First-principles data

| crystal | system | theory | remark | initial-state contribution to the O 1s binding energy shift from the average over O atoms in the defect-free film [eV] | initial-state oxygen 1s core-electron binding energy minus that of the same atom without the defect [eV] |
|---|---|---|---|---|---|
| InGaZnO₄ (amorphous, quench rate = 3 K/ps) | O atom (bonded to 2 In and 2 Zn; 2.45 Å from the defect) at an O vacancy holding two H (charge +2; as one H on metal and a hydroxyl; the missing O was bonded to 2 In and 1 Zn; nearest metals In at 2.1 Å, Zn at 2.1 Å, In at 2.2 Å, Ga at 2.9 Å and Zn at 3.4 Å) | r²SCAN | not checked against measurements; a learned potential made the glass; without the cell's charged background, about 0.2 eV higher per unit of positive charge; with the core hole its sign may differ | 0.35 | 0.65 |
| non-crystalline In–Ga–Zn oxide with [In]:[Ga]:[Zn] = 1:3:6 | O atom (bonded to 2 Ga and 1 Zn; 2.92 Å from the defect) at interstitial H (charge +1; as a hydroxyl; nearest metals Ga at 2.4 Å, Zn at 2.4 Å, Ga at 2.6 Å, In at 2.9 Å and Ga at 3.1 Å) | r²SCAN | not checked against measurements; a learned potential made the glass; without the cell's charged background, about 0.2 eV higher per unit of positive charge; with the core hole its sign may differ | 0.03 | 0.05 |
| non-crystalline In–Ga–Zn oxide with [In]:[Ga]:[Zn] = 4:1:1 | O atom (bonded to 2 Ga and 1 Zn; 2.82 Å from the defect) at an O vacancy holding one H (charge -1; as H on metal; the missing O was bonded to 3 In and 1 Ga; nearest metals In at 2.2 Å, In at 2.2 Å, Ga at 2.6 Å, In at 2.9 Å and In at 3.0 Å) | r²SCAN | not checked against measurements; a learned potential made the glass; metals trap two of the electrons, and in HSE06 such forms are almost never as stable as charge +1; includes a lasting rearrangement of the glass; without the cell's charged background, about 0.2 eV higher per unit of positive charge; with the core hole its sign may differ | 0.54 | 0.62 |